Calculated properties

Calculations on a nitrogen–aluminum divacancy (VN–VAl) in wurtzite AlN in P63mc, hexagonal (charge -2, atom: Al with 3 N at 1.90 to 1.91 Å, 1.8 Å from the defect) with HSE06 ΔSCF on r²SCAN geometries (remark: such values missed their lab check, which had only other elements) yield a ΔBE(Al 2p) vs. defect-free bulk of -0.62 eV.

With GGA-PBEsol, we obtain for LaAuAl in Pnma, orthorhombic (relaxed using the r2SCAN functional, b the shortest axis and a the longest) a ρ₀λ product along a (constant mean free path approximation) of 17.0 ×10⁻¹⁶ Ω m², a resistivity–mean free path product for transport along b, constant-λ approximation of 16.8 ×10⁻¹⁶ Ω m², a ρλ along the c axis at constant λ of 20.5 ×10⁻¹⁶ Ω m² and a constant-mean-free-path ρλ (harmonic mean over the three principal axes) of 18.0 ×10⁻¹⁶ Ω m².